First-principles data

At the RPBE//rev-vdW-DF2 level, the reaction cyclo[CCCH2CH2CCHCH2CH]* + O* → cyclo[CCCH2CH2CCCH2CH]* + OH* on Rh(211) shows a ΔE‡ from the separately adsorbed reactants of 1.62 eV.
According to DFT-r2SCAN, a Ga atom (bonded to 4 O at 1.82 to 1.87 Å) (the higher in coupling of 2 such) in a-InGaZnO$_{4}$ at a low density of 4.75 g/cm³ (non-defective cell, melt-quench realization 3) (remark: such values missed their lab check; a learned potential made the glass) has a gallium-71 quadrupolar coupling C_Q of 9.6 MHz and an electric field gradient asymmetry parameter of 0.73.
At the RPBE//r2SCAN+rVV10 level, the reaction PH2C(CH3)3(g) → PHC(CH3)3* + H* (dissociative adsorption) at the two atoms of one dimer (bare Si and bare Si) on chlorine-passivated (2×1) reconstruction of the silicon (001) surface, outside the reaction site (2.36 nm² simulation cell) (remark: r2SCAN+rVV10 missed its lab check on barriers) shows an energy barrier measured from the adsorbed state of 0.82 eV, an E$_{TS}$ relative to separated reactants of -0.07 eV and a ΔE‡_rev of 1.00 eV.
According to RPBE on rescaled r2SCAN geometries, an isolated 1.12 nm thick (10$\bar{1}$0) slab of MoP (space group P$\bar{6}$m2) (asymmetric slab of 8 atomic layers, ordered F adlayer (9.7 atoms/nm²) on the P-terminated top surface) (remark: not checked against measurements) has a [E(slab + n F) − E(slab) − (n/2) E(F$_{2}$)]/n without ZPE of -2.97 eV.
At the transition-state theory on ωB97M-V//r2SCAN+rVV10 level, the etch step (*Ge)2(*SiH)GeH + H2O(g) → (*Ge)2(*SiH)Ge(OH) + H2(g) (H2O replacing H) on Si$_{0.5}$Ge$_{0.5}$(100)-(2×1) with one H per dimer atom (in-plane supercell area: 1.22 nm2) (remark: r2SCAN+rVV10 missed its lab check on barriers; one random arrangement of the alloy) shows a log10 of the rate per empty site in s⁻¹ for gas-phase reactant at 1 Torr crossing the barrier at 25 °C of -25.0, a log10 of the rate per empty site in s⁻¹ for gas-phase reactant at 1 Torr crossing the barrier at 250 °C of -13.3, a log10 of the rate per empty site in s⁻¹ for gas-phase reactant at 1 Torr crossing the barrier at 600 °C of -6.8, a log10 k$_{ads}$→TS (s⁻¹) at 25 °C, adsorbed state as reactant of -19.8 and a log10 k$_{ads}$→TS (s⁻¹) at 250 °C, adsorbed state as reactant of -6.5.
According to optB88-vdW//r2SCAN+rVV10, the reaction C4H12NOSi* + H2O → C4H13NOSi + OH* at a full inhibitor layer of bis(dimethylamino)dimethylsilane (bound by SiMe2(NMe2)2 + H* → SiC4H12N* + C2H7N; 3.1 per nm²) on a-Ta$_{2}$O$_{5}$ slab with 4.7 surface OH per nm² (1.27 nm² periodic slab model) (remark: r2SCAN+rVV10 missed its lab check on layers' densities and losses; one patch of a glass that a learned potential made; the slab has a lower form) has a final-state energy with products adsorbed, relative to reactants at infinite separation of 0.50 eV, an overall reaction energy, separated reactants to separated products of 1.35 eV and an energy cost of desorbing the volatile by-product of 0.86 eV.
At the B2GP-PLYP-D3(BJ)//ωB97X-D3(BJ) level, the gas-phase dissociation S(OMe)2 → S(OMe) + OCH3 (remark: not checked against measurements) shows a bond dissociation energy (BDE) at 0 K of 2.66 eV.
According to PBEsol on r2SCAN+rVV10 geometries, a rutile-type TiO$_{2}$–ZrO$_{2}$ superlattice with (110) interfaces (cation planes per layer: 3 and 1 alternating, stress: 0, space group: Pm, axes: ideal rutile cell, a ≤ b) (remark: not checked against measurements; the rutile cell can't hold a distortion that may lower it; functionals give different space groups) has an average Born effective charge of O along the a axis of -2.80 e, a mean Born effective charge Z*$_{bb}$ of O of -2.80 e and a Born effective charge along c averaged over all O ions of -3.46 e.